DFT results

Task: estimate the r²SCAN+U+rVV10 shifted to the HSE06 gap result for Cd2FeI6 (No. 12).
Answer: 589 nm refractive index for polarization 5° off the c-axis 2.30, index of refraction at 589 nm approximately perpendicular to the bc-plane 2.37 and refractive index at 589 nm for light polarized along b 2.39

Task: estimate the r²SCAN+rVV10 shifted to the HSE06 gap result for ordered Cs0.5Na0.5BBr4 (No. 147).
Answer: ordinary-ray index of refraction at a wavelength of 589 nm 1.84 and refractive index for 589 nm light polarised parallel to the c-axis 1.83

Q: What does r²SCAN+rVV10 shifted to the HSE06 gap give for FrCaBiCl6 (No. 149)?
A: The ordinary-ray index of refraction at a wavelength of 589 nm is 1.78 and the refractive index for 589 nm light polarised parallel to the c-axis is 1.77.

Q: What does r²SCAN shifted to the HSE06 gap give for CsKTeF6 (No. 143)?
A: The ordinary-ray index of refraction at a wavelength of 589 nm is 1.57 and the refractive index for 589 nm light polarised parallel to the c-axis is 1.49.

Task: estimate the r²SCAN+rVV10 shifted to the HSE06 gap result for SrGa2Te4 (I422).
Answer: ordinary-ray index of refraction at a wavelength of 589 nm 3.25 and refractive index for 589 nm light polarised parallel to the c-axis 3.67

Q: What does r²SCAN+U shifted to the HSE06 gap give for CaCdFeF6 (No. 102)?
A: The ordinary-ray index of refraction at a wavelength of 589 nm is 1.51 and the refractive index for 589 nm light polarised parallel to the c-axis is 1.53.

Task: estimate the r²SCAN+rVV10 shifted to the HSE06 gap result for SrInP (P3m1).
Answer: ordinary-ray index of refraction at a wavelength of 589 nm 4.26 and refractive index for 589 nm light polarised parallel to the c-axis 4.21

Q: What does r²SCAN+rVV10 shifted to the HSE06 gap give for Cs3CuTeS9 (No. 64)?
A: The refractive index n along [100] at λ = 589 nm is 2.56, the refractive index at 589 nm for light polarized along b is 2.32 and the refractive index for 589 nm light polarised parallel to the c-axis is 2.18.